Calculated properties

r²SCAN run on monoclinic Sr₂LaIrO₆ (space group P2₁/c) finished: D(EF) = 0.23 per eV per atom